Computed values

Compound	Symmetry	Theory	Bulk elastic modulus [GPa]
AsBr6Li2Rb	R-3, No. 148	PET-OMAD-S (machine-learned potential)	13